PBE+D3(BJ) run on (0 1 0) GeSiN₂O surface (space group No. 8), 9.0 Å film finished: ionization potential (IP) = 6.43 eV
SevenNet-0 (machine-learned potential) run on TaSnSe₄ (space group No. 164), neutral interstitial fluorine (Fᵢ), 24-atom cell, from the pure elements (remark: doubtful: it includes the strain energy of another functional's geometry) finished: formation energy = -1.89 eV
DFT (PBEsol) run on AuGaAl (space group No. 119), neutral aluminum-on-gallium antisite defect (Al_Ga), under +4.5% of biaxial strain in the (001) plane, 24-atom cell, from the pure elements finished: formation energy = -0.28 eV
DFT (PBE) run on B2 CoAl (space group Pm-3m), (110) surface, 22.2 Å film finished: work function = 4.87 eV
PBE+D3(BJ) run on TiSnS₃Se (space group No. 6) finished: a = 5.655 Å, unit-cell parameter b = 3.542 Å, unit cell dimension c = 6.362 Å, density = 4.454 g/cm^3, mean nearest-neighbour (NN) spacing = 2.491 Å, β angle of the conventional unit cell = 91.04 deg
DFT (r2SCAN) run on Zr₃Si₃N₈ (space group No. 146) finished: a = 9.242 Å, unit cell dimension c = 6.717 Å
DFT (PBE) run on (1 1 0) CsCl-type LaHg surface (space group No. 221), 8.3 Å film finished: mean nearest-neighbour (NN) spacing = 3.315 Å, extent of the slab's atomic coordinates along the surface normal = 5.358 Å, shortest interatomic distance = 3.312 Å
PET-MAD-S 1.6+D3(BJ) (machine-learned potential) run on In₄AlGa₃Sb₈ (space group No. 119) finished: K_0 = 47 GPa